Formula	Space group	Theory	Remark	Energy of formation [eV/atom]
IrNi3Cu4	Cmm2	r²SCAN+rVV10	-	0.1
rhombohedral SiZr3SnO10	R3m	MACE-MPA-0 (machine-learned potential)	-	-2.7
orthorhombic tantalum vanadium boride Ta4VB6	Cmmm	PET-MAD-S 1.6 (machine-learned potential)	-	-0.8
tetragonal Ir-Co-Al compound Ir4CoAl5	P4/mmm	r2SCAN meta-GGA	-	-1.0
trigonal Fe-Pt-Ni compound Fe6PtNi2	P-3m1	r2SCAN meta-GGA	doubtful: it includes the strain energy of another functional's geometry	0.0
monoclinic Rb4In4Po3Te	Cm	PET-MAD-S 1.6 (machine-learned potential)	-	-0.8
rhombohedral rubidium mercury phosphide Rb4HgP2	R-3m	r2SCAN meta-GGA	-	-0.5
MgTaRuCu	F-43m	DFT (PBEsol)	-	0.0